DFT results

F on Se's site in β-GaSe (space group P63/mmc) was studied in r2SCAN+rVV10 with HSE06 band edges, where its unpaired electron number in the q = +1 state equals 0.00, its unpaired electron number in the q = 0 state equals 1 and its unpaired electron number in the q = -1 state equals 0.00.
Mg at the In position in Na₃Tm₂InSe₆ (space group #12) (in the growth limit that most favours this defect) was studied in r2SCAN+rVV10 with HSE06 band edges (remark: further charges may be stable), where its formation energy with the Fermi level at midgap equals -0.32 eV.
The random-alloy phase of Ba₀.₇₅₄Sr₀.₂₄₆O (space group #225) was studied in r2SCAN, where its formation energy per atom equals -2.79 eV per atom.
A (100)-oriented surface of Cu₅Sc₅O₁₃ (space group #1) (top layer Cu, then O) was studied in r2SCAN, where its vacuum work function equals 5.13 eV.
A (011̄)-oriented surface of Gd₅Y₁₁O₂₄ (space group #1) (top layer Y₃O₃, then GdO₃, from the bulk band edges) was studied in r2SCAN, where its electron affinity (EA) equals 0.61 eV.
Se on S's site in Mg2Zn3SeS4 (space group I-4m2) (site 4f at 0 0.5 0.05) was studied in r2SCAN with HSE06 band edges, where its unpaired electron number in the q = +1 state equals 1 and its unpaired electron number in the q = 0 state equals 0.00.
Within r2SCAN+rVV10, a (110)-oriented surface of copper(I) dicyanamide (space group #63) (top layer N, then 2 C) is found to have an isotropic part of the surface stress tensor (positive for tension) of 0.0 N/m.
Within r2SCAN+rVV10, Sc₂O₂IBr (space group #12) is found to have an electron affinity of an isolated layer of 3.75 eV, an overall nucleus-to-nucleus thickness of the 2D sheet of 5.97 Å, a monolayer strain on release from the crystal of 0.0 %, a stacking period per layer in the parent crystal of 9.24 Å and a min. interlayer contact length of 4.01 Å.